crystal; symmetry; theory; result
Cu2 In1 Sn1; Amm2, No. 38; DFT (r2SCAN); "shortest Cu–Cu bond length 2.51 Å; Cu–In nearest-neighbor distance 2.69 Å; Cu–Sn nearest-neighbor distance 2.70 Å"
Al5 Ir1 Rh4; P4/mmm, No. 123; DFT (r2SCAN); "Rh–Al nearest-neighbor distance 2.58 Å; Ir–Al nearest-neighbor distance 2.59 Å"